DFT results

Crystal & Space group & Case & Functional & Remark & Ionization energy [eV] \\
\hline
(11-20)-oriented C2 Sc1 Se2 Y3 surface & P3m1 & thickness t = 5.5 Å & r2SCAN+D3(BJ)-ATM & - & 3.72 \\
(001)-oriented trirutile MgBi$_{2}$O$_{6}$ surface & - & thickness t = 4.9 Å & LDA & - & 6.86 \\
K2LaReN4 & I-4 & (100) surface, 12.1 Å film & r2SCAN+SOC & - & 4.12 \\
ordered MoSe$_{1.6}$Te$_{0.4}$ & Cm & free-standing 2D crystal, 1-layer & rVV10 & - & 5.31 \\
(001)-oriented Mo1 O6 Ta1 V1 surface & P-42$_{1}$m & thickness t = 17.1 Å & HSE & - & 4.50 \\
(10-10)-oriented 2H-copper aluminum dioxide surface & - & thickness t = 9.9 Å & N12-SX & - & 5.21 \\
(010)-oriented Al1 As2 Ga3 Sb2 surface & Cm & thickness t = 10.5 Å & GGA-PBEsol & - & 4.76 \\
ordered WSe$_{0.5}$Te$_{1.5}$ & P2/m & free-standing 2D crystal, layer count 4 & rev-vdW-DF2 & - & 4.48 \\
Hf1 Pt2 S6 & R-3 & free-standing 2D crystal, layer count 3 & HSE06+D3 & - & 6.79 \\
(100)-oriented Ag1 B1 Ge1 O4 surface & I-4 & thickness t = 4.9 Å & HLE17 & - & 7.28 \\
(100)-oriented Ag1 Ba1 F1 S1 surface & P4/nmm & thickness t = 12.6 Å & r²SCAN & - & 4.04 \\
wurtzite MgS & P63mc & (11-20) surface, 14.1 Å film & TASK & - & 6.89 \\
MgHg3ZnTe5 & R3m & (11-20) surface, 6.8 Å film & r²SCAN & - & 5.29 \\
(10-10)-oriented Ra1 S3 Sr2 surface & P-3m1 & thickness t = 11.3 Å & r²SCAN & - & 3.44 \\
(11-20)-oriented Na2 O2 Sr1 surface & P-3m1 & thickness t = 9.4 Å & r2SCAN+D3(BJ)-ATM & - & 3.67 \\
(11-20)-oriented Ag2 Bi1 P1 Sr2 surface & P3m1 & thickness t = 9.3 Å & GGA-PBEsol & - & 3.86 \\
samarium oxide fluoride (SmOF) & Pnma & (001) slab, thickness t = 3.4 Å & HSE12 & - & 7.70 \\
Sr2CdPAs & Cmc21 & (100) surface, 8.7 Å film & r2SCAN+D4 & - & 3.71 \\
(010)-oriented Cl1 H2 O2 Yb1 surface & P2$_{1}$/m & thickness t = 7.0 Å & SOGGA & 4f levels left out & 7.03 \\
(11-20)-oriented Cu1 La1 S2 surface & P3m1 & thickness t = 6.1 Å & TASK & - & 3.81 \\
(11-20)-oriented ordered Rb$_{0.5}$K$_{2.5}$P surface & P3m1 & thickness t = 14.1 Å & HSE & - & 2.34 \\
(001)-oriented scheelite ErCrO$_{4}$ surface & - & thickness t = 5.6 Å & HSE & doubtful & 6.69 \\
(110)-oriented Br2 Ca3 O4 Si1 surface & P-1 & thickness t = 8.8 Å & PBEsol+D3 & - & 5.68 \\
(10-11)-oriented Mg2 O8 P2 Sr1 surface & P-3 & thickness t = 3.9 Å & HSE12s & - & 7.97 \\